Calculated properties

| Formula | Space group | System | Method | Remark | Maximum zone-center phonon frequency (no LO-TO splitting) [cm-1] |
|---|---|---|---|---|---|
| CsCdF3 | Pm-3m | on the lattice of CsPbF3 | DFT-PBE | doubtful; without LO-TO splitting | 163 |